Computed values

In3WO6 (indium tungsten oxide) (space group Amm2)
functional: DFT-r2SCAN
magnetic moment per atom: 0.00 μB per atom

Ga2WN4 (gallium tungsten nitride) (space group P-42m)
functional: DFT-r2SCAN
ρ_calc: 6.92 g cm⁻³
E_hull (compound itself excluded from the hull): 287 meV/atom
crystal binding energy relative to isolated atoms: 4.97 eV per atom